{"formula": "β-Ga2O3", "sg": "C2/m", "case": "In on Ga's site next to interstitial O", "xc": "PBE0", "binding energy (positive if they attract) (In_Ga(0) + O_i(+1) → In_Ga–O_i(+1)) [eV]": -0.10, "binding energy (positive if they attract) (In_Ga(0) + O_i(0) → In_Ga–O_i(0)) [eV]": -0.11, "binding energy (positive if they attract) (In_Ga(0) + O_i(-2) → In_Ga–O_i(-2)) [eV]": 0.34}